Calculated properties

gas-phase dissociative electron attachment e⁻ + Mg(EtCp)2 → Mg(EtCp) + EtCp⁻; ωB97M-V//ωB97X-D3(BJ) (remark: not checked against measurements); thermochemical threshold at 0 K: 1.85 eV
gas-phase ion-pair formation e⁻ + Mo(NtBu)H → MoH⁻ + NtBu⁺ (rearranged) + e⁻; B2GP-PLYP-D3(BJ)//ωB97X-D3(BJ) (remark: not checked against measurements; a ground state's spin is unsure; spin-contaminated); thermochemical threshold at 0 K: 9.92 eV
gas-phase ion-pair dissociation e⁻ + HfF(OH)2 → Hf(OH)2⁺ + F⁻ + e⁻; CCSD(T)//ωB97X-D3(BJ) (remark: not checked against measurements); thermochemical threshold at 0 K: 9.95 eV
gas-phase dissociative electron attachment e⁻ + Zr(SiH3)(OMe)3 → Zr(OMe)3 + SiH3⁻; PBE0-D3(BJ)//ωB97X-D3(BJ) (remark: not checked against measurements); thermochemical threshold at 0 K: 1.29 eV